{"formula": "InGaZnO₄ in the amorphous phase", "case": "Ga atom (bonded to 5 O; 3.72 Å from the defect) at an O vacancy holding one H (charge +1; as H on metal; the missing O was bonded to 2 Ga and 1 Zn; nearest metals Ga at 1.8 Å, Zn at 2.0 Å, Ga at 2.8 Å, In at 2.9 Å and In at 3.4 Å)", "xc": "LAK on r2SCAN geometries", "remark": "such values missed their lab check; a learned potential made the glass; includes a lasting rearrangement of the glass", "C_Q(⁷¹Ga) [MHz]": -13.2}
{"formula": "amorphous InGaZnO_x (In/Ga/Zn molar ratio 1/2/1)", "case": "Ga atom (bonded to 4 O; 3.58 Å from the defect) at an O vacancy holding two H (charge 0; as two H on metals; the missing O was bonded to 1 Ga and 3 Zn; nearest metals Zn at 1.7 Å, Zn at 1.9 Å, Zn at 1.9 Å, Ga at 2.4 Å and In at 3.5 Å)", "xc": "LAK on r2SCAN geometries", "remark": "such values missed their lab check; a learned potential made the glass; includes a lasting rearrangement of the glass", "C_Q(⁷¹Ga) [MHz]": 15.4}
{"formula": "amorphous InGaZnO_x (In/Ga/Zn molar ratio 3/2/1)", "case": "Ga atom (bonded to 4 O; 2.87 Å from the defect) at interstitial H (charge -1; as H on metal; nearest metals Zn at 1.8 Å, In at 1.9 Å, Ga at 2.9 Å, Zn at 3.1 Å and In at 3.1 Å)", "xc": "DFT (r2SCAN)", "remark": "such values missed their lab check; a learned potential made the glass; usually not the lowest form at this charge", "C_Q(⁷¹Ga) [MHz]": 28.2, "EFG asymmetry parameter η": 0.87}
{"formula": "amorphous InGaZnO_x (In/Ga/Zn molar ratio 3/1/2)", "case": "Ga atom (bonded to 4 O at 1.80 to 1.87 Å), defect-free, melt-quenched sample 3", "xc": "r2SCAN with semicore states", "remark": "such values missed their lab check; a learned potential made the glass", "C_Q(⁷¹Ga) [MHz]": 10.4}
{"formula": "Ga₂O₃ in the amorphous phase", "case": "Ga atom (bonded to 5 O; 3.50 Å from the defect) at an O vacancy holding two H (charge +2; as one H on metal and a hydroxyl; the missing O was bonded to 3 Ga; nearest metals Ga at 1.8 Å, Ga at 1.9 Å, Ga at 2.2 Å, Ga at 2.8 Å and Ga at 2.9 Å)", "xc": "DFT (r2SCAN)", "remark": "such values missed their lab check; a learned potential made the glass", "C_Q(⁷¹Ga) [MHz]": 16.2, "EFG asymmetry parameter η": 0.41}
{"formula": "amorphous InGaZnO_x (In/Ga/Zn molar ratio 1/1/2)", "case": "Ga atom (bonded to 4 O at 1.85 to 1.87 Å), defect-free, melt-quenched sample 3", "xc": "LAK on r2SCAN geometries", "remark": "such values missed their lab check; a learned potential made the glass", "C_Q(⁷¹Ga) [MHz]": -6.9}
{"formula": "In-Ga-O in the amorphous phase (In:Ga at. ratio 1:2)", "case": "Ga atom (bonded to 5 O; 3.90 Å from the defect) at interstitial H (charge -1; as H on metal; nearest metals Ga at 1.5 Å, Ga at 2.2 Å, Ga at 2.8 Å, Ga at 3.1 Å and Ga at 3.7 Å)", "xc": "LAK on r2SCAN geometries", "remark": "such values missed their lab check; a learned potential made the glass; usually not the lowest form at this charge; includes a lasting rearrangement of the glass", "C_Q(⁷¹Ga) [MHz]": -20.3}
{"formula": "amorphous InGaZnO_x (In/Ga/Zn molar ratio 1/3/2)", "case": "Ga atom (neighbours O at 1.81, 1.83 and 1.88 Å; H at 1.56 Å; nearest metal Ga at 3.02 Å; 1.56 Å from the defect) at an O vacancy holding one H (charge +1; as H on metal; the missing O was bonded to 2 Ga and 1 Zn; nearest metals Ga at 1.7 Å, Zn at 1.9 Å, Ga at 2.1 Å, Ga at 2.9 Å and In at 3.5 Å)", "xc": "HSE06 on r2SCAN geometries", "remark": "such values missed their lab check; a learned potential made the glass", "C_Q(⁷¹Ga) [MHz]": -15.5, "EFG asymmetry parameter η": 0.70}
{"formula": "Ga-Zn-O in the amorphous phase (Ga:Zn at. ratio 1:5)", "case": "Ga atom (bonded to 4 O at 1.78 to 1.97 Å), defect-free, melt-quenched sample 1", "xc": "LAK on r2SCAN geometries", "remark": "such values missed their lab check; a learned potential made the glass", "C_Q(⁷¹Ga) [MHz]": 26.9}
{"formula": "amorphous InGaZnO_x (In/Ga/Zn molar ratio 3/1/1)", "case": "Ga atom (bonded to 4 O at 1.83 to 1.88 Å), defect-free, melt-quenched sample 3", "xc": "LAK on r2SCAN geometries", "remark": "such values missed their lab check; a learned potential made the glass", "C_Q(⁷¹Ga) [MHz]": 12.7}
{"formula": "In-Ga-O in the amorphous phase (In:Ga at. ratio 1:1)", "case": "Ga atom (bonded to 4 O at 1.80 to 1.90 Å), defect-free, melt-quenched sample 4", "xc": "DFT (r2SCAN)", "remark": "such values missed their lab check; a learned potential made the glass", "C_Q(⁷¹Ga) [MHz]": 22.6, "EFG asymmetry parameter η": 0.18}
{"formula": "Ga-Zn-O in the amorphous phase (Ga:Zn at. ratio 5:1)", "case": "Ga atom (bonded to 5 O; 3.98 Å from the defect) at interstitial H (charge -1; as a hydroxyl; nearest metals Ga at 2.4 Å, Ga at 2.4 Å, Zn at 2.9 Å, Ga at 2.9 Å and Ga at 3.3 Å)", "xc": "HSE06 on r2SCAN geometries", "remark": "such values missed their lab check; a learned potential made the glass; metals trap two of the electrons, and in HSE06 such forms are almost never as stable as charge +1", "C_Q(⁷¹Ga) [MHz]": -17.8}